clean Ge(001)-2×1 at an in-plane strain of +1.5%, reaction Si2H6(g) → Si2H5* + H* (dissociative adsorption) at the two atoms of one dimer (bare Ge and bare Ge), 2.64 nm² cell by r²SCAN+rVV10 → R(Si-Ge) in the transition-state geometry, new bond 2.76 angstrom, R(H-Ge) in the transition-state geometry, new bond 1.69 angstrom, transition-state interatomic distance of the Si–H bond broken in the reaction 1.76 angstrom, lower bound on the magnitude of the imaginary frequency at the transition state 197 cm-1
otherwise H-covered Si(001)-2×1, reaction SiH3CH3(g) → SiH3* + CH3* (dissociative adsorption) at the two atoms of one dimer (bare Ge and bare Ge), 2.36 nm² cell by r²SCAN+rVV10 → R(Si-Ge) in the transition-state geometry, new bond 3.19 angstrom, R(C-Ge) in the transition-state geometry, new bond 2.23 angstrom, transition-state interatomic distance of the Si–C bond broken in the reaction 2.36 angstrom, lower bound on the magnitude of the imaginary frequency at the transition state 322 cm-1